compound  case  theory  remark  result
F on O's site in amorphous Ga-Zn oxide (Ga:Zn = 1:5)  at an O site originally bonded to Ga at 1.80 Å, Ga at 1.82 Å, Zn at 1.96 Å, Fermi level at the conduction band minimum, against ½F2 and ½O2  r2SCAN  a learned potential made the glass; not checked against measurements; one site in one model; a lower form of another sort isn't counted  formation energy (charge +1) -0.05 eV
Mo(CH3NCH2) adsorbed on Mo(111)  -  rev-vdW-DF2  this method missed its lab check  formation energy (against Mo(s), CH4(g), NH3(g) and H2(g)) 1.05 eV
Ti(CH3)2Cp adsorbed on N/Ti-terminated TiN(100)  -  r2SCAN+rVV10//rev-vdW-DF2  the same calculation in rev-vdW-DF2 missed its lab check  formation energy (against Ti(s), CH4(g) and H2(g)) 5.01 eV
CHNC on Ru(0001)  -  RPBE//rev-vdW-DF2  the same calculation in rev-vdW-DF2 missed its lab check  formation energy (against CH4(g), NH3(g) and H2(g)) 4.08 eV
interstitial F in amorphous In-Ga oxide (In:Ga = 2:1)  at a site where it rests at charge -1 as a fluoride ion, with F bonded to In at 2.09 Å, In at 2.40 Å, In at 2.41 Å, Fermi level at the conduction band minimum, against ½F2  HISS  a learned potential made the glass; not checked against measurements; one site in one model; includes a lasting rearrangement of the glass  formation energy (charge -1) -4.04 eV
a-Al2O3/a-InGaZn4O7 interface with a nearby oxygen vacancy  3.9 Å from interface 2 in a-Al2O3, coordinated by 4 Al, E_F at the a-InGaZn4O7 VBM, chemical potential referenced to O2 molecules  HISS  one site in one model; a nearby site is lower; a lower state of another sort isn't counted; a lower structure may be missing; not checked against measurements  formation energy (charge +2) -2.30 eV
Si-terminated HfSi(210) (lattice constants b < c < a) with adsorbed CHNH  -  RPBE//rev-vdW-DF2  the same calculation in rev-vdW-DF2 missed its lab check  formation energy (against CH4(g), NH3(g) and H2(g)) 1.80 eV
Si(CH3)(OC(CH3)(CHC(CH3)(O))) adsorbed on Cu(111)  -  optB88-vdW//rev-vdW-DF2  the same calculation in rev-vdW-DF2 missed its lab check  formation energy (against CH4(g), SiH4(g), H2O(g) and H2(g)) 4.27 eV